Calculated properties

Within r2SCAN, NiPdVSe₄ (Imma, #74) is found to have an average net Bader charge per Ni atom of 0.54 e, an average net Bader charge per Pd atom of 0.15 e, an average net Bader charge per V atom of 1.38 e and an average net Bader charge per Se atom of -0.52 e.

Cu₃(TeO₃)Cl₃ (P1̄, #2) was studied in r2SCAN+U, where its distance to the convex hull equals 0.0 meV per atom, its crystal density equals 4.49 g/cc and its energy of formation including the spin-orbit interaction equals -0.896 eV/atom.

Fr₂KCmF₆ (I4/m, #87) was studied in r2SCAN, where its average electron effective mass equals 0.42 m₀.

Within r2SCAN, LiTlPbF₆ (P312, #149) is found to have a conduction-band effective mass parallel to the ab plane of 1.1 m₀ and an electron effective mass along c of 0.86 m₀.

Within r2SCAN, cesium tetrafluoroarsenate(III) (CsAsF₄) (P2₁, #4) is found to have a m_e* along b of 0.66 m₀, a conduction-band effective mass at 2° from the a axis of 5.2 m₀ and an electron effective mass at 2° from the normal to the ab plane of 12 m₀.

Within r2SCAN, Mg₈Au (I4/mmm, #139) is found to have a width of the hyperbolic frequency range of 0.00 eV and a mean imaginary dielectric constant ε₂ due to interband transitions at wavelengths of 800 to 2500 nm of 60.

BaYF6 (P-1) was studied in r2SCAN, where its enthalpy of formation equals -3.77 eV/atom.

FrMn(HSO₄)(SO₄)·2H₂O (P1, #1) was studied in r2SCAN+U, where its electron effective mass m* along a direction tilted 12° from the reciprocal axis b* equals 0.48 m₀, its CB effective mass m_e* at 12° from the a* direction equals 0.49 m₀ and its electron effective mass in a direction tilted 13 degrees from the c axis equals 0.50 m₀.

Li7Mn5O12 (P-1) was studied in r2SCAN+U, where its separation of the two highest valence bands in the VBM spin channel equals 0.00 eV.

Within r2SCAN+rVV10, TiP2Se6 (Fdd2) is found to have a shear modulus G of 5.9 GPa, a modulus of elasticity of 15.4 GPa, a negative ratio of transverse to axial strain of 0.30, a crystal density of 3.86 g/cc, an inverse volume compressibility of 12.3 GPa and an elastic anisotropy (universal index) of 9.3.

Fe₂HfF₈ (I4̄2m, #121) was studied in HSE06, where its calculated lowest direct bandgap equals 4.19 eV and its calculated band gap with SOC equals 4.18 eV.

Sc₂TiB₆ (P6/mmm, #191) was studied in r2SCAN, where its Bader volume averaged over Sc sites equals 9.0 Å^3, its Bader volume averaged over Ti sites equals 9.1 Å^3 and its Bader volume averaged over B sites equals 9.7 Å^3.

Within r2SCAN, LiPuO₄ (P2₁/c, #14) is found to have an enthalpy of formation of -2.37 eV/atom.

Within r2SCAN, SrLaCu₁₀ (Pmmm, #47) is found to have a V/N of 15.6 Å^3/atom.

Within HSE06, BaGdCuO₂(BO₃) (P4bm, #100) is found to have a calculated energy gap of 2.90 eV.

CaZrNi2As2 (P63/mmc) was studied in r2SCAN, where its Zr 4d electron count per atom (filled states) equals 3.1, its centroid of the occupied Zr 4d PDOS (E_F = 0) equals -2.77 eV, its Ni 3d electron count per atom (filled states) equals 9.0, its centroid of the occupied Ni 3d PDOS (E_F = 0) equals -1.90 eV, its As 4s electron count per atom (filled states) equals 1.6 and its centroid of the occupied As 4s PDOS (E_F = 0) equals -11.80 eV.